DFT results

According to r²SCAN+rVV10, TiSe2 in Fd-3m, no. 227 (element: Mg) has a capacity on filling it with Mg of 63 mAh/g.